First-principles data

| Crystal | Method | Minimum bond length from adsorbed-species aluminum to surface ruthenium [Å] | Shortest aluminum-aluminum bond from adsorbate to surface [Å] | Minimum bond length from adsorbed-species nitrogen to surface ruthenium [Å] | Length of the Al–N bond in the adsorbed state [Å] | Longest C-N bond length in the adsorbate [Å] | Length of the Al–F bond in the adsorbed state [Å] |
|---|---|---|---|---|---|---|---|
| Al(N(CH3)2)2F adsorbed on Al/Ru-terminated RuAl(110) | rev-vdW-DF2 | 2.63 | 2.76 | 2.28 | 1.89 | 1.48 | 1.69 |